formula, theory, average effective mass of holes [m_e]
NaCl-type SrO, "r2SCAN, averaged at 300 K", 1.41